[PBEsol+SOC] CeRhNiSnSb in No. 129: net magnetization = 0.06 μ_B/atom
[PET-MAD-S 1.6 (machine-learned potential)] MgZnSe2 in No. 39: formation energy from the elements = -1.16 eV per atom